[DFT (PBEsol)] polar orthorhombic (space group No. 29) Hf0.5Zr0.5O2 co-substituted with La (6.25% of cation sites) and Ga (6.25% of cation sites) plus compensating O-site vacancies (3.12% of O sites), unstressed, disorder represented by a single Hf14Zr14La2Ga2O62 quasirandom cell (remark: not checked against measurements): a lattice parameter = 5.253 Å, cell length b = 5.037 Å, lattice constant c = 5.105 Å